DFT-LDA run on polar orthorhombic (Pca21) ZrO2 with Ga on 6.25% of the cation sites and compensating vacancies on 1.56% of the O sites, (001) thin film under -1% epitaxial strain, equal biaxial, one Zr30Ga2O63 SQS supercell, single-domain, Cartesian 1 along the longest lattice vector of the polar cell, 3 along +P with fluorite as the zero of polarization (remark: not checked against measurements) finished: stiffness coefficient C44 = 70 GPa, stiffness coefficient C55 = 69 GPa, stiffness coefficient C66 = 113 GPa
DFT-LDA run on polar orthorhombic (Pca21) Hf0.5Zr0.5O2 with Ca on 3.12% of the cation sites and compensating vacancies on 1.56% of the O sites, (111) thin film under 0% epitaxial strain, equal biaxial, one Zr16Hf15CaO63 SQS supercell, single-domain, Cartesian 1 along the longest lattice vector of the polar cell, 3 along +P with fluorite as the zero of polarization (remark: not checked against measurements) finished: stiffness coefficient C44 = 86 GPa, stiffness coefficient C55 = 88 GPa, stiffness coefficient C66 = 123 GPa